Calculated properties

| formula | system | theory | remark | result |
|---|---|---|---|---|
| a-HfO2 with an OH site density of 6.7 sites/nm² | reaction O-H* + Y(MeCp)3 → O-Y(MeCp)2* + MeCpH (Y(MeCp)3 = tris(methylcyclopentadienyl)yttrium) at a full inhibitor layer of aniline (bound by aniline + OH* → C6H6N* + H2O; 4.2 per nm²), less one molecule per cell,, 1.19 nm² of surface per supercell | rev-vdW-DF2//r2SCAN+rVV10 | not checked against measurements; a surface atom is drawn up, over an unknown barrier; one patch of a glass that a learned potential made | ΔEr for forming the adsorbed products from the non-interacting reactants 1.20 eV |
| methylated amorphous SiO2 (a model of SiOCH), with 2.8 Si-CH3 and 1.4 OH per nm² | reaction CCTBA → Co2(CO)5(C6H10)* + CO (CCTBA = dicobalt hexacarbonyl tert-butylacetylene), 1.45 nm² cell | optB88-vdW//r2SCAN+rVV10 | not checked against measurements; one patch of a glass that a learned potential made; the slab may have a lower form | overall reaction energy, separated reactants to separated products 0.61 eV |
| clean copper (111) surface | reaction C3H7O* → C3H7* + O* at a full inhibitor layer of isopropanol (bound by iPrOH → C3H7O* + ½ H2; 3.4 per nm²), 1.48 nm² of surface per supercell | optB88-vdW//r2SCAN+rVV10 | r2SCAN+rVV10 missed its lab check on layers' densities and losses; the products may lie far above their lowest places | E_rxn, adsorbed final state 1.42 eV |
| pristine (100) surface of TiN | reaction Hf(OtBu)4 → C16H35HfO4* + H* (by C-H scission, with the H going to the surface's N; Hf(OtBu)4 = tetrakis(tert-butoxo)hafnium), 1.78 nm² of surface per supercell | rev-vdW-DF2//r2SCAN+rVV10 | not checked against measurements; the product is barely a minimum | ΔEr for forming the adsorbed products from the non-interacting reactants -1.60 eV |
| clean tungsten (110) surface | reaction Hf(MeCp)2Me2 → C14H19Hf* + H* (by C-H scission; Hf(MeCp)2Me2 = dimethylbis(methylcyclopentadienyl)hafnium) at a full inhibitor layer of bis(dimethylamino)dimethylsilane (bound by SiMe2(NMe2)2 → SiC4H12N* + C2H6N*; 1.3 per nm²), less one molecule per cell,, 1.48 nm² of surface per supercell | rev-vdW-DF2//r2SCAN+rVV10 | not checked against measurements | ΔEr for forming the adsorbed products from the non-interacting reactants -2.26 eV |
| bare a-Al2O3 | reaction Hf(OtBu)4 → Hf(OtBu)3* + OtBu* (Hf(OtBu)4 = tetrakis(tert-butoxo)hafnium), 1.11 nm² of surface per supercell | HSE06-D3(BJ)//r2SCAN+rVV10 | not checked against measurements; one patch of a glass that a learned potential made | ΔEr for forming the adsorbed products from the non-interacting reactants -4.97 eV |
| clean ruthenium (0001) surface | reaction Ru(acac)3 → Ru(acac)2* + acac* (Ru(acac)3 = tris(acetylacetonato)ruthenium) at a full inhibitor layer of aniline (bound by aniline → C6H6N* + ½ H2; 1.9 per nm²), 1.57 nm² of surface per supercell | r2SCAN+rVV10 | not checked against measurements | ΔEr for forming the adsorbed products from the non-interacting reactants -0.34 eV |
| H-capped germanium (100)-(2×1) surface, one H on each atom of the dimers | reaction MoCl5 → MoCl4* + Cl*, 1.28 nm² of surface per supercell | HSE06-D3(BJ)//r2SCAN+rVV10 | not checked against measurements | E(adsorbed products) − E(separated reactants), with the surface annealed -1.46 eV |
| amorphous MoO3 with 4.1 OH per nm² (a model of molybdenum's native oxide) | reaction [C5H4N]H* + MoCl5 → [C5H4N]MoCl4* + HCl at a full inhibitor layer of pyridine (bound by pyridine → C5H4N* + H*; 2.0 per nm²), 1.46 nm² cell | rev-vdW-DF2//r2SCAN+rVV10 | not checked against measurements; a structure isn't fully relaxed; its electronic state is in doubt; may be too low, as electrons probably enter the slab's coarsely sampled conduction band; one patch of a glass that a learned potential made | ΔEr for forming the adsorbed products from the non-interacting reactants -1.23 eV |